Calculated properties

ZnPSe3 (space group R-3) / r²SCAN+rVV10 / CBM effective mass: 0.19 m_0
orthorhombic GaAl<sub>4</sub>PAs<sub>4</sub> (space group Imm2) / rMS-RPBEl (remark: doubtful) / CBM effective mass: 0.34 m_0
rhombohedral Sn<sub>3</sub>NO<sub>4</sub>F<sub>3</sub> (space group R3) / r2SCAN meta-GGA / CBM effective mass: 1.90 m_0
tetragonal CsNaSe (space group P4<sub>2</sub>/mmc) / HSE06 hybrid DFT / CBM effective mass: 0.32 m_0
triclinic CuHg<sub>2</sub>GaSeS<sub>3</sub> (space group P1) / HSE06 hybrid DFT / CBM effective mass: 0.10 m_0
monoclinic GaIn<sub>2</sub>B<sub>2</sub>N<sub>5</sub> (space group Cm) / GGA-PBEsol / CBM effective mass: 0.22 m_0
cubic BaRaZrSnO<sub>6</sub> (space group F-43m) / GGA-PBEsol / CBM effective mass: 0.46 m_0
trigonal TlMgRhI<sub>6</sub> (space group P312) / GGA-PBEsol / CBM effective mass: 0.71 m_0
trigonal Rb<sub>2</sub>PdF<sub>6</sub> (space group P-3m1) / HLE16 (remark: doubtful) / CBM effective mass: 7.67 m_0
monoclinic Sc<sub>2</sub>InAlN<sub>4</sub> (space group C2/m) / rVV10 (remark: doubtful) / CBM effective mass: 0.65 m_0
LiAgO (space group F-43m) / HISS / CBM effective mass: 0.25 m_0
monoclinic MgCdH<sub>2</sub>O<sub>2</sub>F<sub>2</sub> (space group Pm) / PBEsol+D3(BJ) / CBM effective mass: 0.43 m_0
rhombohedral Ga<sub>4</sub>Al<sub>3</sub>P<sub>4</sub>As<sub>3</sub> (space group R3m) / HSE06 hybrid DFT / CBM effective mass: 0.37 m_0
orthorhombic Ca<sub>4</sub>NSbTe (space group Cmcm) / r²SCAN+rVV10 / CBM effective mass: 0.30 m_0
monoclinic Sr<sub>2</sub>Ca<sub>2</sub>Cd<sub>2</sub>As<sub>2</sub>SbP (space group Cm) / r2SCAN meta-GGA / CBM effective mass: 0.15 m_0
rhombohedral Y<sub>2</sub>SeH<sub>4</sub> (space group R-3m) / HSEsol / CBM effective mass: 0.49 m_0
tetragonal Fr<sub>5</sub>HF<sub>4</sub> (space group I4/m) / r2SCAN meta-GGA / CBM effective mass: 0.60 m_0
tetragonal GaB<sub>2</sub>N<sub>2</sub>P (space group I-4m2) / SCAN (remark: doubtful) / CBM effective mass: 0.47 m_0
orthorhombic PbCd<sub>2</sub>S<sub>3</sub> (space group Imm2) / N12 / CBM effective mass: 0.73 m_0
orthorhombic Ba<sub>3</sub>BrCl<sub>5</sub> (space group Amm2) / optB88-vdW / CBM effective mass: 0.57 m_0
Zr2PbGeS6Se2 (space group Cm) / vdW-DF3-opt1 / CBM effective mass: 0.52 m_0
Na2AlGaS3Te (space group P1) / r2SCAN meta-GGA / CBM effective mass: 0.30 m_0
Ba2GeSe4 (space group Ama2) / optB88-vdW / CBM effective mass: 0.50 m_0
monoclinic BaSrHf3O8 (space group No. 8) / GGA-PBEsol (remark: doubtful) / CBM effective mass: 0.73 m_0